First-principles data

second transition state in the aqueous cleavage of the B-N bond of B(OH)2-NHB(NH2)2 (a cluster model of boron nitride) by H3PO4, 3 further explicit waters, etchant at 1 mol/L, associative path; at this point: H transfer by B3LYP-D4/C-PCM => B–N distance to the leaving group 1.581 Å, absolute value of the imaginary frequency 906 cm-1
first intermediate in the aqueous cleavage of the B-N bond of B(OH)2-NHBH2 (a cluster model of boron nitride) by HF with H3O⁺, 3 further explicit waters, etchant at 1 mol/L, its parts already together, associative path; at this point: adduct by B3LYP-D4/C-PCM => B–N distance to the leaving group 1.510 Å, length of the new B-F bond 1.456 Å, bond angle between the newly attached and departing groups 110 °
gaseous B(NMe2), name: (dimethylamido)boron by ωB97X-D3(BJ) => interatomic distance d(B-N) 1.373 Å
gaseous B(NMe2)2 by PBE0-D3(BJ) => B-N internuclear separation (center-ligand) 1.402 Å, intrinsic atomic orbital charge on the central B 0.14 e, net Bader charge on the B center 1.55 e
the first intermediate in the aqueous cleavage of the B-N bond of B(OH)2-NHBH2 (a cluster model of boron nitride) by HF2⁻, 3 further explicit waters, etchant at 1 mol/L, associative path; at this point: adduct by B3LYP-D4/C-PCM => B–N distance to the leaving group 1.517 Å, length of the new B-F bond 1.479 Å, bond angle between the newly attached and departing groups 109 °
intermediate in the aqueous cleavage of the B-N bond of B(OH)2-NHB(NH2)2 (a cluster model of boron nitride) by HF, 3 further explicit waters, etchant at 1 mol/L, associative path; at this point: adduct by B3LYP-D4/C-PCM => B–N distance to the leaving group 1.649 Å, length of the new B-F bond 1.429 Å, bond angle between the newly attached and departing groups 103 °
first intermediate in the aqueous cleavage of the B-N bond of B(NH2)(OH)-NHB(NH2)2 (a cluster model of boron nitride) by HF with H3O⁺, 3 further explicit waters, etchant at 1 mol/L, its parts already together, associative path; at this point: adduct by B3LYP-D4/C-PCM => B–N distance to the leaving group 1.510 Å, length of the new B-F bond 1.444 Å, bond angle between the newly attached and departing groups 108 °
first intermediate in the aqueous cleavage of the B-N bond of B(OH)2-NHBH2 (a cluster model of boron nitride) by water (helped by H3PO4), 3 further explicit waters, etchant at 1 mol/L, associative path; at this point: adduct by B3LYP-D4/C-PCM => B–N distance to the leaving group 1.503 Å
first intermediate in the aqueous cleavage of the B-N bond of B(OH)2-NHBH2 (a cluster model of boron nitride) by HF, 3 further explicit waters, etchant at 1 mol/L, associative path; at this point: adduct by B3LYP-D4/C-PCM => B–N distance to the leaving group 1.519 Å, length of the new B-F bond 1.474 Å, bond angle between the newly attached and departing groups 109 °
fourth transition state in the aqueous cleavage of the B-N bond of B(NH2)(OH)-NHB(NH2)2 (a cluster model of boron nitride) by acid hydrolysis with H3O⁺, 3 further explicit waters, etchant at 1 mol/L, associative path; at this point: B-N breaks by B3LYP-D4/C-PCM => B–N distance to the leaving group 2.312 Å, absolute value of the imaginary frequency 163 cm-1
the transition state of the gas-phase ligand exchange Hf(N(CH3)2)4 + BH3 → HfH(N(CH3)2)3 + BH2N(CH3)2, singlet path, step 2 of 2 by ωB97X-D3(BJ) => r(B–N) for the bond made in the reaction 1.50 Å, Mayer bond index of the B-N bond that the reaction creates 1.01
second intermediate in the aqueous cleavage of the B-N bond of B(NH2)(OH)-NHB(NH2)2 (a cluster model of boron nitride) by HF2⁻, 3 further explicit waters, etchant at 1 mol/L, associative path; at this point: adduct by B3LYP-D4/C-PCM => B–N distance to the leaving group 1.595 Å, length of the new B-F bond 1.438 Å, bond angle between the newly attached and departing groups 105 °
second transition state in the aqueous cleavage of the B-N bond of B(NH2)(OH)-NHB(NH2)2 (a cluster model of boron nitride) by HF with H3O⁺, 3 further explicit waters, etchant at 1 mol/L, its parts already together, associative path; at this point: 3 H transfers by B3LYP-D4/C-PCM => B–N distance to the leaving group 1.516 Å, absolute value of the imaginary frequency 747 cm-1
first transition state in the aqueous cleavage of the B-N bond of B(OH)2-NHB(NH2)2 (a cluster model of boron nitride) by water, 3 further explicit waters, in pure water, associative path; at this point: B-O forms by B3LYP-D4/C-PCM => B–N distance to the leaving group 1.464 Å, absolute value of the imaginary frequency 195 cm-1, boron–oxygen separation along the forming bond 1.873 Å, ∠(incoming group···central atom–leaving group) 106 °
intermediate of the gas-phase ligand exchange Hf(N(CH3)2)4 + BH3 → HfH(N(CH3)2)3 + BH2N(CH3)2, total spin 0, having both the existing and the new bonds by ωB97X-D3(BJ) => r(B–N) for the bond made in the reaction 1.56 Å, Mayer bond index of the B-N bond that the reaction creates 0.82
first transition state in the aqueous cleavage of the B-N bond of B(NH2)(OH)-NHB(NH2)2 (a cluster model of boron nitride) by HF2⁻, 3 further explicit waters, etchant at 1 mol/L, associative path; at this point: B-F forms by B3LYP-D4/C-PCM => B–N distance to the leaving group 1.427 Å, absolute value of the imaginary frequency 153 cm-1, boron–fluorine separation along the forming bond 2.201 Å, ∠(incoming group···central atom–leaving group) 103 °